First-principles data

crystal, case, theory, remark, "core-level Hf 4f7/2 binding energy (from the vacuum level of the adsorbate-free surface, calibrated to one measured line) [eV]"
"(001) facet of monoclinic-phase HfO2, fluorinated to 7.6 bridging F per nm²", "surface Hf atom (bonded to 4 O and 2 F, and to N of the adsorbate; 0.9 Å below the adsorbate-free surface's top heavy atom) beside reacted trisilylamine (split into H6NSi2 (on Hf) and SiH3 (on O)), θ = 0.95 nm⁻²", PBEsol ΔSCF on r²SCAN+rVV10 geometries, "its lab check passed, but had no case like this; one of several forms of this termination; the surface is metastable, as it has a lower form; its calibration, in a metal, may not carry over; other products may be lower; less sure for a transition metal in a compound", 22.38